First-principles data

Cr2Se2IBr(10-13) in P3m1 by r²SCAN+rVV10 (remark: may be polar) → surface energy per unit area 0.53 J m-2
V3Zn2N(221) in P4132 by r²SCAN → surface energy per unit area 2.57 J m-2
Ag2HgSnTe4(001) in I-42m by r²SCAN+rVV10 → surface energy per unit area 0.31 J m-2
Ag2BeSnSe4(102) in I-4 by r²SCAN+rVV10 → surface energy per unit area 0.56 J m-2
Sc2Ni3Si(0001) in P63/mmc, spin polarisation off by r²SCAN → surface energy per unit area 1.95 J m-2
aluminium arsenate(110) in I-4 by r²SCAN+rVV10 (remark: may be polar) → surface energy per unit area 1.45 J m-2
MnTh2N3(110) in Immm by r²SCAN → surface energy per unit area 1.38 J m-2
W2MnB2(110) in P4/mbm by r²SCAN → surface energy per unit area 3.57 J m-2
Mo3Mn in P4/mmm, (212) surface by r²SCAN → surface energy per unit area 2.83 J m-2
V5Pd2Au4 in I4/mmm, (105) surface by r²SCAN → surface energy per unit area 1.67 J m-2
GaTi4N3(10-12) in P63/mmc by r²SCAN → surface energy per unit area 2.10 J m-2
CuFe3O6(110) in Ia-3 by r²SCAN+U (remark: may be polar) → surface energy per unit area 1.23 J m-2